Simulation summary

DFT-r2SCAN predicts that InZnAsSe (Pca21, orthorhombic) has a net magnetization of 0.00 μB per atom. DFT-r2SCAN predicts that ZnNi6W (Cmmm, orthorhombic) has an average energy of a set of vacancies of 1.37 eV. the study of doping limits (r2SCAN, against HSE06's band edges) gives ZnNa2O2 (P21/c, monoclinic) an n-type doping limit (E_CBM − EF) of -0.33 eV and a p-type dopability limit above the valence band edge of 0.53 eV. r2SCAN+U predicts that the (31-2) surface of Mg4VO5 (C2/m) (on: cation) has a ΔE_ads(H2O) at a metal/metalloid cation site of -0.67 eV, a ΔE_ads(NH3) at a metal/metalloid cation site of -0.75 eV and a cation-site adsorption energy of H2O relative to that of NH3 of 0.08 eV. DFT-r2SCAN predicts that the (110) surface of ZrV47N24 (Cm) has a surface formation energy of 2.98 J/m². DFT-r2SCAN predicts that Pd3Te4 (C2/m, monoclinic) has a net magnetization of 0.00 μB per atom. the study of doping limits (r2SCAN, against HSE06's band edges) predicts that Ga3ScS6 (R-3, rhombohedral) has an n-type doping limit (E_CBM − EF) of 0.32 eV and a p-type dopability limit above the valence band edge of 0.87 eV. r2SCAN+rVV10 predicts that ZnRb2O2 (Ibam, orthorhombic) has a heat of formation of -1.47 eV atom⁻¹. DFT-r2SCAN predicts that Ru2ZnBa3O9 (P63/mmc, hexagonal) has a mass per unit volume of 6.66 g/cm³, an energy above the lowest-energy combination of other phases of -59 meV atom⁻¹ and a cohesive energy Ec of 5.18 eV atom⁻¹. DFT-r2SCAN gives BaCuTeF (P4/nmm) a heat of formation of -2.15 eV atom⁻¹. DFT-r2SCAN predicts that a (101)-oriented CdCu2SiO4 surface (I-4, tetragonal) (remark: perhaps lowered by a distortion) has a surface formation energy of 0.24 J/m². r2SCAN+U predicts that Li3Mn2P4O14 (P1, triclinic) has a heat of formation of -2.48 eV atom⁻¹. r2SCANh predicts that Ag16BiAl15Se8S24 (P1) has a heat of formation of -0.86 eV atom⁻¹. DFT-r2SCAN predicts that Ga35MnN36 (Cm, monoclinic) has a G of 89 GPa and a tensile modulus of 231 GPa. DFT-r2SCAN predicts that Fe4Cr (Fmmm, orthorhombic) has a heat of formation of 0.10 eV atom⁻¹. r2SCAN+rVV10 gives PtPdTe3 (R-3m, rhombohedral) a G of 34 GPa and a tensile modulus of 87 GPa. DFT-HSE06 predicts that CrIn3Bi12O28 (P1, triclinic) has a calculated band gap of 0.99 eV. DFT-r2SCAN gives neutral V_Si in monticellite (MgCaSiO4) (Si-rich regime) an E_form of 13.05 eV. NEVPT2 gives MgCu2SiSe3S (Cm, monoclinic) a position of the ⁴A_2(⁴F) → ⁴T_1(⁴F) band of Co²⁺ of 0.752 eV and a Co²⁺ ⁴A_2 → ⁴T_1(P) transition energy of 2.35 eV. a fit to the RPA's screening (on r2SCAN's bands) predicts that AlTaO4 (Pbcn) has an inverse screening length of 1.45 Å⁻¹. r2SCAN+rVV10 gives MgCd3C4O12 (R-3, rhombohedral) a heat of formation of -1.73 eV atom⁻¹. DFT-r2SCAN gives Y3SiN2 (P63/mmc, hexagonal) a mass per unit volume of 5.11 g/cm³, an energy above the lowest-energy combination of other phases of 158 meV atom⁻¹, a cohesive energy Ec of 5.88 eV atom⁻¹ and a D(EF) of 0.17 per eV per atom. a hydrogen-like model (on r2SCAN's band mass) gives Zn_In in SnIn5Sb3Te (P1, triclinic) (remark: a hydrogen-like estimate) a deepest defect level measured from the nearest band edge of 0.01 eV and an EA − EV of the dopant of 0.01 eV. DFT-r2SCAN gives the (101) surface of CaTcO3 (Pnma) (remark: may be polar) a surface formation energy of 1.51 J/m². r2SCAN0 gives Ba16YZr7O32 (P4/mmm) a calculated band gap of 1.80 eV. DFT-r2SCAN predicts that a (100)-oriented V2ZrCaO8 surface (I-4m2, tetragonal) has a semi-local DFT electron affinity (EA) of 5.01 eV and an ionization potential (semilocal DFT) of 7.91 eV. r2SCAN+rVV10 predicts that a (211)-oriented V3NbC2 surface (Imma, orthorhombic) has a surface formation energy of 3.00 J/m². the study of a defect (r2SCAN, against HSE06's band edges) predicts that Cu_i in TiPtSr2O6 (I4/m, tetragonal) has an E_f(defect) at EF = (EV + EC)/2 for the most favorable chemical potentials of 4.14 eV and an energy to form the interstitial from its elemental reservoir at a mid-gap Fermi level of 3.05 eV. DFT-HSE06 gives a neutral O vacancy in perovskite YTiO3 (Pnma) a total magnetic moment change ΔM upon vacancy formation of 0.00 μ_B. DFT-PBEsol gives a (201)-oriented ReSi surface (P213, cubic) a surface formation energy of 2.74 J/m². r2SCAN+rVV10 gives spinel Rh2NiS4 a heat of formation of -0.60 eV atom⁻¹. the study of a defect (r2SCAN, against HSE06's band edges) predicts that Cd_Ga in ordered Ga0.25Al0.75P (P-43m, cubic) has an E_f(defect) at EF = (EV + EC)/2 for the most favorable chemical potentials of 0.53 eV.